Compound	Case	Theory	Remark	Quadrupole coupling C_Q of ¹⁷O [MHz]
amorphous InGaZnO₄ cooled from the melt at 270 K/ps	O atom (bonded to 1 In, 1 Ga and 1 Zn at 1.82 to 2.10 Å), defect-free, quenched sample 2	LAK on r2SCAN geometries	such values missed their lab check; a learned potential made the glass	5.24